DFT-r2SCAN run on MnRh2O4 (space group Fd-3m), neutral Rh-site vacancy (VRh), 28-atom cell finished: avg. 1NN radial relaxation around the defect (+ outward, − inward) = 0.184 Å, max. displacement of host atoms = 0.240 Å